r²SCAN+rVV10//rev-vdW-DF2 predicts that the reaction Rh(EtCp)(cod)* → Rh(cyclo[CCH2CH2CHCHCH2CH2CH])(EtCp)* + H* on Rh(211) precovered with 11.2 H per nm² (1.78 nm² cell, cod: 1,5-cyclooctadiene) (remark: the same calculation in rev-vdW-DF2 missed its lab check on clean surfaces' barriers; an adsorbate's ring lies on the surface, and has nearly left its metal; the barrier may be too high, as the path starts above the reactants' lowest state; the slab's lower magnetic state isn't used) has a reaction barrier measured from the adsorbed reactant of 0.64 eV.

optB88-vdW//rev-vdW-DF2 gives the reaction Ni(tmeda)Cl2* → NiCl2* + tmeda* on Ni/Si-terminated NiSi(111) precovered with 7.8 Ni per nm² (1.54 nm² cell, tmeda: tetramethylethylenediamine) (remark: the same calculation in rev-vdW-DF2 missed its lab check on clean surfaces' barriers; an adsorbed state may be short-lived; it may split as it lands; the path may rise further; only an estimate, as no saddle converged) a reaction barrier measured from the adsorbed reactant of 0.40 eV.

RPBE//rev-vdW-DF2 gives the surface reaction Zn(C₂H₅)F_ads → ZnF_ads + C₂H₅_ads over Pt(111) (remark: the saddle is mainly another motion than the bond's breaking) a reaction barrier measured from the adsorbed reactant of 0.20 eV and a transition-state energy relative to the gas-phase reactant of 0.00 eV.

optB88-vdW//rev-vdW-DF2 gives the reaction Al(N(CH3)2)2(Cp)* → Al(N(CH3)2)(Cp)* + N(CH3)2* on Al-terminated RuAl(100) (remark: the same calculation in rev-vdW-DF2 missed its lab check; an adsorbate's ring lies on the surface, and has nearly left its metal) a reaction barrier measured from the adsorbed reactant of 0.81 eV.

RPBE//rev-vdW-DF2 gives SiH₂CH₃(a) → CH₃(a) + SiH₂(a), Ti₅Si₃(0001), Si/Ti termination (remark: the program warned about an electronic state) a reaction barrier measured from the adsorbed reactant of 1.49 eV.

optB88-vdW//rev-vdW-DF2 gives the reaction Cu(acac)2* → Cu(CH3C(O)CHC(CH2)O)(acac)* + H* on Al/Cu-terminated θ-CuAl2(101) (acac: acetylacetonate) (remark: the same calculation in rev-vdW-DF2 missed its lab check; it probably has a faster way to split) a reaction barrier measured from the adsorbed reactant of 0.79 eV and a transition-state energy relative to the gas-phase reactant of -3.95 eV.

r²SCAN+rVV10//rev-vdW-DF2 predicts that the reaction Ni(tmeda)Cl2* → Ni(CH3N(CH2)CH2CH2N(CH3)CH3)Cl2* + H* on Al/Ni-terminated NiAl(110) precovered with 7.3 CH3 per nm² (1.64 nm² cell, tmeda: tetramethylethylenediamine) (remark: the same calculation in rev-vdW-DF2 missed its lab check on clean surfaces' barriers; may be bound too weakly, as this method favours another spin; further bonds break past the saddle) has a reaction barrier measured from the adsorbed reactant of 1.44 eV and a ΔΔE_TS (covered − clean, each vs. gas phase) of 0.61 eV.

optB88-vdW//rev-vdW-DF2 gives the dissociation of adsorbed SiH₂F into adsorbed SiHF and H on the Co/Si-terminated CoSi₂(110) surface (remark: the same calculation in rev-vdW-DF2 missed its lab check) a reaction barrier measured from the adsorbed reactant of 0.14 eV.